[r2SCAN meta-GGA] stannite Cu2ZnGeS4 (I-42m, No. 121), Zn 2p, reference: zinc, in space group 194: binding energy relative to the valence band maximum = 1022.13 eV, BE shift = 0.33 eV, core-level shift excluding final-state screening = -0.69 eV, screening contribution to the core-level shift = 1.02 eV
[r2SCAN meta-GGA] MgCuP (P4/nmm, No. 129), Mg 2p, reference: magnesium, in space group 194: binding energy relative to the valence band maximum = 50.97 eV, BE shift = 1.47 eV, core-level shift excluding final-state screening = 0.73 eV, screening contribution to the core-level shift = 0.75 eV
[HSE06 hybrid DFT] Cu3Ta7O19 (P63/m), O 1s core level: binding energy relative to the valence band maximum = 528.47 eV
[r2SCAN meta-GGA] CaCuO2 (P4/mmm, No. 123), Ca 2p, reference: calcium, in space group 225: binding energy relative to the valence band maximum = 344.82 eV, BE shift = -1.38 eV, core-level shift excluding final-state screening = -3.49 eV, screening contribution to the core-level shift = 2.11 eV
[r2SCAN meta-GGA] In7AlP8 (F-43m), In 3d core level, reference: indium, in space group 139: binding energy relative to the valence band maximum = 443.77 eV, BE shift = -0.13 eV, core-level shift excluding final-state screening = -0.77 eV, screening contribution to the core-level shift = 0.64 eV
[r2SCAN meta-GGA] In4As3P (P-43m, No. 215), As 3d, reference: arsenic, in space group 166: binding energy relative to the valence band maximum = 40.11 eV, BE shift = -1.59 eV, core-level shift excluding final-state screening = -1.77 eV, screening contribution to the core-level shift = 0.18 eV
[r2SCAN meta-GGA] ZnInGaO4 (R3m), Zn 2p core level, reference: zinc, in space group 194: binding energy relative to the valence band maximum = 1019.46 eV, BE shift = -2.34 eV, core-level shift excluding final-state screening = -4.50 eV, screening contribution to the core-level shift = 2.16 eV
[r2SCAN meta-GGA] Ruddlesden-Popper Ca3Ti2O7, Ca 2p, reference: calcium, in space group 225: binding energy relative to the valence band maximum = 343.79 eV, BE shift = -2.41 eV, core-level shift excluding final-state screening = -4.76 eV, screening contribution to the core-level shift = 2.35 eV
[HSE06 hybrid DFT] Sn7GeO16 (Immm, No. 71), Ge 3d5/2: binding energy relative to the valence band maximum = 28.55 eV
[r2SCAN meta-GGA] Tl3ThBr7 (Cm, No. 8), Tl 4f, reference: thallium, in space group 194: binding energy relative to the valence band maximum = 117.26 eV, BE shift = -0.54 eV, core-level shift excluding final-state screening = -2.20 eV, screening contribution to the core-level shift = 1.65 eV